Simulation summary

Within MACE-MPA-0 (machine-learned potential), a (100)-oriented surface of Al<sub>2</sub>Au<sub>2</sub>Sr (I4/mmm) (6.5 Å slab) is found to have a γ<sub>surf</sub> of 0.87 J m⁻². Within PET-OMat-S (machine-learned potential), a (100)-oriented surface of rutile vanadium dioxide (9.1 Å slab) is found to have a γ<sub>surf</sub> of 1.03 J m⁻². Within MACE-MPA-0 (machine-learned potential), a (10-10)-oriented surface of Au<sub>2</sub>InLa<sub>3</sub>Mg<sub>3</sub> (P-62m) (19.6 Å slab) is found to have a γ<sub>surf</sub> of 0.84 J m⁻². Within r²SCAN, a (101)-oriented surface of MnRu<sub>4</sub>V<sub>5</sub> (P4/mmm) (11.5 Å slab) is found to have a γ<sub>surf</sub> of 2.98 J m⁻². A (110)-oriented surface of Al<sub>5</sub>Ni<sub>2</sub>Pt<sub>2</sub>Ru (P4mm) (6.4 Å slab) was studied in PET-OMat-S (machine-learned potential), where its γ<sub>surf</sub> equals 1.38 J m⁻². Within GGA-PBEsol, a (111)-oriented surface of CGa<sub>2</sub>Ti<sub>6</sub> (Fm-3m) (18.7 Å slab) is found to have a γ<sub>surf</sub> of 2.05 J m⁻². Within r²SCAN, a (010)-oriented surface of Ge<sub>2</sub>NiSr<sub>2</sub> (C2/m) (8.6 Å slab) is found to have a γ<sub>surf</sub> of 0.90 J m⁻². Within r²SCAN, the (010) surface of Ti2Pt3 (Cmcm) (4.7 Å film) is found to have a γ<sub>surf</sub> of 1.61 J m⁻². Within optB88-vdW, a (100)-oriented surface of B<sub>2</sub>Ca<sub>2</sub>O<sub>7</sub>Si (P-42<sub>1</sub>m) (7.1 Å slab) (remark: doubtful: it includes the strain energy of another functional's geometry) is found to have a γ<sub>surf</sub> of 1.08 J m⁻². Within SG4, the (001) surface of Ti8In (I4/mmm) (7.8 Å film) (remark: doubtful: it includes the strain energy of another functional's geometry) is found to have a γ<sub>surf</sub> of 1.90 J m⁻². Within PBEsol+D3, the (010) surface of K2PbSeTe (P21/m) (13.5 Å film) (remark: doubtful: it includes the strain energy of another functional's geometry) is found to have a γ<sub>surf</sub> of 0.33 J m⁻². Within MS-B86bl, a (100)-oriented surface of LaNi<sub>2</sub>PSn (P4/nmm) (10.6 Å slab) (remark: doubtful: it includes the strain energy of another functional's geometry) is found to have a γ<sub>surf</sub> of 1.08 J m⁻². Within HSE06, a (001)-oriented surface of diyttrium carbide (Fd-3m) (5.1 Å slab) (remark: doubtful: it includes the strain energy of another functional's geometry) is found to have a γ<sub>surf</sub> of 0.90 J m⁻². Within optB86b-vdW, a (110)-oriented surface of full-Heusler HfNi<sub>2</sub>Sn (11.0 Å slab) (remark: doubtful: it includes the strain energy of another functional's geometry) is found to have a γ<sub>surf</sub> of 1.80 J m⁻². A (110)-oriented surface of BaN<sub>4</sub>WZr (P2<sub>1</sub>/m) (8.0 Å slab) was studied in HSE12s (remark: doubtful: it includes the strain energy of another functional's geometry), where its γ<sub>surf</sub> equals 0.85 J m⁻². A (010)-oriented surface of AlN<sub>2</sub>Y (Pna2<sub>1</sub>) (10.5 Å slab) was studied in sX-LDA (remark: doubtful: it includes the strain energy of another functional's geometry), where its γ<sub>surf</sub> equals 1.71 J m⁻². A (11-20)-oriented surface of HfN<sub>4</sub>Ti<sub>2</sub>Zr (R-3m) (6.2 Å slab) was studied in PET-OMat-S (machine-learned potential), where its γ<sub>surf</sub> equals 2.44 J m⁻². Within HSE06, a (11-20)-oriented surface of GeIrLa (P6<sub>3</sub>/mmc) (4.3 Å slab) (remark: doubtful: it includes the strain energy of another functional's geometry) is found to have a γ<sub>surf</sub> of 1.15 J m⁻². A (010)-oriented surface of AuNbPt (Cmcm) (14.9 Å slab) was studied in GGA-PBEsol, where its γ<sub>surf</sub> equals 2.77 J m⁻². A (11-20)-oriented surface of FeLa<sub>2</sub>O<sub>6</sub>Sn (R-3) (8.7 Å slab) was studied in GGA-PBEsol (remark: not the ground state), where its γ<sub>surf</sub> equals 0.68 J m⁻². A (110)-oriented surface of La<sub>5</sub>RuSe<sub>4</sub> (I4/m) (13.4 Å slab) was studied in GGA-PBEsol, where its γ<sub>surf</sub> equals 0.64 J m⁻². Within rev-vdW-DF2, a (11-20)-oriented surface of Hf<sub>2</sub>N<sub>4</sub>TiZr (R-3m) (7.9 Å slab) (remark: doubtful: it includes the strain energy of another functional's geometry) is found to have a γ<sub>surf</sub> of 3.10 J m⁻². A (010)-oriented surface of As<sub>4</sub>MoV (Cm) (4.9 Å slab) was studied in GGA-PBEsol, where its γ<sub>surf</sub> equals 1.68 J m⁻². A (11-20)-oriented surface of LaSe<sub>5</sub>Y<sub>4</sub> (R-3m) (8.1 Å slab) was studied in r²SCAN+D3(BJ), where its γ<sub>surf</sub> equals 1.14 J m⁻². The (100) surface of MgCdS2 (P-4m2) (14.2 Å film) was studied in r²SCAN, where its γ<sub>surf</sub> equals 0.57 J m⁻². A (11-20)-oriented surface of AlAu<sub>6</sub>La<sub>2</sub> (P-3m1) (9.4 Å slab) was studied in HSE12 (remark: doubtful: it includes the strain energy of another functional's geometry), where its γ<sub>surf</sub> equals 0.87 J m⁻². A (101)-oriented surface of Mg<sub>2</sub>ScY<sub>3</sub> (P4/mmm) (13.9 Å slab) was studied in HSE06 (remark: doubtful: it includes the strain energy of another functional's geometry), where its γ<sub>surf</sub> equals 1.03 J m⁻². A (101)-oriented surface of Au<sub>4</sub>Ca<sub>5</sub>Ge (P4/mmm) (10.4 Å slab) was studied in GGA-PBEsol, where its γ<sub>surf</sub> equals 0.99 J m⁻². The (0001) surface of ScPt3Ga3 (R-3) (11.7 Å film) was studied in r²SCAN+rVV10, where its γ<sub>surf</sub> equals 1.58 J m⁻². Within rev-vdW-DF2, a (100)-oriented surface of GeHfV (P4/nmm) (14.6 Å slab) (remark: doubtful: it includes the strain energy of another functional's geometry) is found to have a γ<sub>surf</sub> of 2.60 J m⁻². The (0001) surface of ScIr2Ga4 (R-3m) (6.9 Å film) was studied in HSE06 (remark: doubtful: it includes the strain energy of another functional's geometry), where its γ<sub>surf</sub> equals 1.48 J m⁻². Within GGA-PBEsol, a (11-20)-oriented surface of BaLa<sub>2</sub>Pt (R-3m) (8.4 Å slab) is found to have a γ<sub>surf</sub> of 0.77 J m⁻².